Simulation summary

BN2Sc (space group Pmmn) by optB88-vdW -> electronic DOS in a window of about ±0.2 eV centered on the Fermi energy 0.165 states/eV per atom